First-principles data

r2SCAN meta-GGA predicts that the orthorhombic WO₃(101) surface (Pbcn) (top layer 0.5 W (out of WO), then W₀.₅O (out of WO), 2 O, 2 O, WO, WO and 2 O) has a γ_surf of 0.67 J m⁻².

r2SCAN+rVV10 predicts that the B1 SrS(110) surface (top layer SrS, then SrS) has a γ_surf of 1.05 J m⁻².

r2SCAN meta-GGA gives the CrB-type MnB(001) surface (top layer MnB, then MnB) a γ_surf of 2.89 J m⁻².

r2SCAN meta-GGA predicts that the tetragonal NiPt₈(110) surface (I4/mmm) (top layer 3 Pt, then NiPt₂) has a γ_surf of 1.96 J m⁻².

r2SCAN meta-GGA predicts that the tetragonal ZrCuGeAs(100) surface (P4/nmm) (top layer ZrCuGeAs, then ZrCuGeAs) has a γ_surf of 1.57 J m⁻².

r2SCAN meta-GGA predicts that the orthorhombic Pt₇Zn₁₂(110) surface (Pbam) (top layer Zn, then Pt, a half layer of Zn, Pt, Zn, Pt, Zn, a half layer of Zn, PtZn₂ and Zn) has a γ_surf of 1.26 J m⁻².

r2SCAN meta-GGA gives the tetragonal ZrCuGe₂(001) surface (P4/nmm) (top layer a half layer of Ge, then Zr) a γ_surf of 1.48 J m⁻².

r2SCAN meta-GGA gives the orthorhombic MnCo₅Al₆(100) surface (Cmmm) (top layer MnCo₅Al₆, then MnCo₅Al₆) a γ_surf of 2.08 J m⁻².

r2SCAN+U predicts that the trigonal NiInGaF₆(0001) surface (P312) (top layer a half layer of In, then 3 F) has a γ_surf of 0.11 J m⁻².

r2SCAN+U+rVV10 gives the monoclinic Rb₂WCl₆(110) surface (C2/m) (top layer RbCl₃, then W) a γ_surf of 0.16 J m⁻².

r2SCAN meta-GGA predicts that the orthorhombic GdCoSi₂(110) surface (Cmcm) (top layer Gd, then Si) has a γ_surf of 1.60 J m⁻².

r2SCAN meta-GGA predicts that the hexagonal CaP(101̄0) surface (P6̄2m) (top layer Ca, then 2 P, Ca and Ca₂P₂) has a γ_surf of 1.11 J m⁻².